Computed values

TiCrAs (P-62m) by DFT (r2SCAN) -> upper limit of the phonon spectrum 345 cm^-1, mean vibrational frequency 207 cm^-1, Debye temp. (from avg. phonon frequency) 398 K, largest phonon DOS gap 8 cm^-1, zero-point energy correction 38.6 meV atom⁻¹, constant-volume specific heat (Cv, 298 K) 0.391 J/(g K)